Na2MnSnCl6 (space group No. 146) was studied in GGA-PBEsol, where its enthalpy of formation equals -1.36 eV/atom.
Cu2AlBSe4 (space group No. 82) was studied in GGA-PBEsol, where its enthalpy of formation equals -0.35 eV/atom.
ordered Hg0.25Cd0.75S0.25Se0.75 (space group No. 8) was studied in SevenNet-0 (machine-learned potential), where its enthalpy of formation equals -0.52 eV/atom.
Within OFR2, Cu3AgCl4 (space group No. 121) is found to have an enthalpy of formation of -0.46 eV/atom.
Within r2SCAN+rVV10, Ni4Se3O (space group No. 121) is found to have an enthalpy of formation of -0.29 eV/atom.
Within vdW-DF-C09, InAl4PAs4 (space group Cm) (remark: doubtful: it includes the strain energy of another functional's geometry) is found to have an enthalpy of formation of -0.44 eV/atom.
LiPdAu6 (space group I4/mmm) was studied in HSE, where its enthalpy of formation equals -0.21 eV/atom.
ordered AlAs0.8Sb0.2 (space group No. 119) was studied in PET-MAD-S 1.6 (machine-learned potential), where its enthalpy of formation equals -0.52 eV/atom.
Ga2CO (space group No. 166) was studied in r²SCAN, where its enthalpy of formation equals -0.48 eV/atom.
Within optB88-vdW, Na2TiCrSe4 (space group P2/m) (remark: doubtful: it includes the strain energy of another functional's geometry) is found to have an enthalpy of formation of -1.03 eV/atom.
Within DFT-LDA, Cd2SbAsS4Br2 (space group Cm) is found to have an enthalpy of formation of -0.62 eV/atom.
Within DFT-LDA, KGaTe2 (space group No. 140) is found to have an enthalpy of formation of -0.70 eV/atom.
Within TM, Ta2NbVN4 (space group No. 25) is found to have an enthalpy of formation of -1.24 eV/atom.
Within PET-OMat-S (machine-learned potential), V5Cr (space group No. 65) is found to have an enthalpy of formation of -0.02 eV/atom.
Within HSE, ordered Sc0.5Al0.5N (space group No. 99) is found to have an enthalpy of formation of -1.59 eV/atom.
Within DFT-LDA, Ti2TaPd3Ge3 (space group No. 38) is found to have an enthalpy of formation of -0.66 eV/atom.